First-principles data

Zr2SnS2Se4 (No. 156) was studied in r2SCAN+D3(BJ), where its density equals 5.086 g/cm^3, its ⟨dNN⟩ equals 2.640 Å, its unit cell dimension a equals 3.752 Å, its lattice parameter c equals 18.24 Å and its mean distance between the zirconium site and the 6 closest atoms equals 2.657 Å.

Within r²SCAN, Sc2TiSiC (P4/mmm) is found to have a density of 3.675 g/cm^3, a ⟨dNN⟩ of 2.316 Å, a unit cell dimension a of 4.395 Å, a lattice parameter c of 4.160 Å and a mean distance between the silicon site and the 12 closest atoms of 3.053 Å.

Within GGA-PBEsol, WRuCu2 (No. 63) is found to have a density of 13.13 g/cm^3, a ⟨dNN⟩ of 2.529 Å, a unit cell dimension a of 5.082 Å, a cell parameter along the b axis of 9.346 Å, a lattice parameter c of 4.389 Å and a mean distance between the copper site and the 12 closest atoms of 2.646 Å.

ordered Zn0.25Cd0.75Te (No. 121) was studied in r²SCAN, where its density equals 5.666 g/cm^3, its ⟨dNN⟩ equals 2.726 Å, its unit cell dimension a equals 6.448 Å, its lattice parameter c equals 12.87 Å and its mean distance between the zinc site and the 4 closest atoms equals 2.660 Å.